Simulation summary

[r2SCAN on PBEsol geometries] cubic Al (No. 225), Fe on Al's site at the 1/2⟨110⟩ 60° dislocation, Burgers vector 1/2⟨110⟩, line along ⟨110⟩, glide plane (111), one defect per 8.5 Å of line (remark: this method missed its lab check): binding energy to the dislocation (positive = attractive) = 0.25 eV
[RPBE//rev-vdW-DF2] the reaction MoO2(acac)2(g) + Al(CH3)3(g) → Mo(s) + Al(acac)(CH3)2(g) + 1/2 CH3C(O)CHCCH2(g) + 7/2 HCHO(g), acac: acetylacetonate (remark: this method missed its lab check, putting depositions too far uphill): ΔE_elec of reaction = 3.59 eV, Gibbs free energy of reaction at 200 °C and 1 bar partial pressure of each gas = 1.07 eV, Gibbs free energy of reaction at 300 °C and 1 bar partial pressure of each gas = 0.60 eV, Gibbs free energy of reaction at 400 °C and 1 bar partial pressure of each gas = 0.15 eV
[r2SCAN with HSE06 band edges] Ta3N5 (Cmcm), Na on Ta's site, on the 4c site with 6 N neighbours at a mean 2.08 Å (remark: a charge may not be stable): E_ZPL (hole capture, initial charge -1) = 1.42 eV, relaxation energy for hole capture in charge state -1 = 0.70 eV, mean energy of the phonons coupled to hole capture by a centre of charge -1 = 104 meV, classical energy barrier for hole capture by multiphonon emission at charge -1 = 0.18 eV, PL band width W(300 K) for hole capture by the -1 state = 0.65 eV
[rev-vdW-DF2] bare W(110) surface, ordered monolayer of the phosphonic acid C11H26NO3P (R-PO(OH)2 → RPO3H* + ½ H2, R = 11-aminoundecyl), 4.04 molecules per nm², 2 per cell: no. of gauche bonds in tails = 0 per cell, mean count of surface attachment bonds = 3 per molecule, average O(molecule)–W(surface) bond distance = 2.28 Å
[transition-state theory on rev-vdW-DF2//r2SCAN+rVV10] Br/Si(111) at a coverage of one Br on every top-layer Si atom, etch step (*Si)3SiBr + H2O(g) → (*Si)2SiBr(OH) + *SiH (H2O breaking the Si-Si back bond), 1.15 nm² cell (remark: r2SCAN+rVV10 missed its lab check on barriers; a higher saddle may lie on the way): log10 k (k in s⁻¹, reaction from the adsorbed state, 25 °C) = -33.6
[r2SCAN+rVV10] bixbyite In2O3(111) with a bridging hydroxyl coverage of 3.4 OH/nm², reaction O-H* + WF6 → O-WF5* + HF (first ligand exchange), 1.78 nm² cell (remark: not checked against measurements): best-site reaction energy including product desorption, from separated reactants to separated products (best of the sites found) = -1.43 eV
[DD-PBE0 on HSE06 geometries] Ge-I, V_Ge-F_i associate, at the measured lattice, charge 0, spin 1/2, about Cs symmetry, nucleus: Ge with 4 Ge at 2.44 to 2.46 Å, 4.03 Å from the atom with the most spin, mean of 2 alike (remark: sensitive to the k-mesh; the isotropic part lacks core polarization): isotropic ⁷³Ge hyperfine constant = -17.0 MHz, anisotropic ⁷³Ge hyperfine coupling constant b (A∥ = a + 2b) = -1.62 MHz
[PBEsol + Landauer transport] cobalt incorporated on the aluminum sublattice at the Σ5 (210) symmetric tilt grain boundary about [001] in CsCl-type RuAl, 0.84 solute atoms per nm² (remark: the same calculation in r2SCAN missed its lab check on pure metals' clean boundaries; what a magnetic solute adds depends strongly on the functional; the functionals differ on the solute's moment; may not be converged): spin-up channel area-specific resistance = 3.55 fΩ m², spin-down RA product = 3.45 fΩ m²